First-principles data

* DyCu4Ag [F-43m]: DFT-r2SCAN shear modulus μ 43 GPa, E-modulus 116 GPa